First-principles data

Calculations on spinel CdIn2O4 (Fd-3m) with py-sc-fermi, on r²SCAN+rVV10's energies with HSE06's band edges (remark: for the dopant alone) yield a log10 of the electron carrier density n (cm⁻³) at room temperature of 19.1 and a depth of the electron chemical potential below the bottom of the conduction band at room temperature of -0.10 eV. With py-sc-fermi, on r²SCAN's energies with HSE06's band edges, we obtain for Mg3ZnS4 (P-43m) a log10 of the electron carrier density n (cm⁻³) at room temperature of 1.0, a depth of the electron chemical potential below the bottom of the conduction band at room temperature of 1.04 eV and a log10 of the dissolved n-type dopant concentration (atoms/cm³) of 16.8. Calculations on alpha-zinc orthovanadate with py-sc-fermi, on r²SCAN's energies with HSE06's band edges (remark: or less) yield a log10 of the electron carrier density n (cm⁻³) at room temperature of 0.00. With py-sc-fermi, on r²SCAN's energies and band edges, we obtain for BeGeAs2 (I-42d) (put: donor, on: anion, density: saturated, kelvin: 300, level: r2scan) (remark: perhaps far too low) a log10 of the electron carrier density n (cm⁻³) at room temperature of 5.3.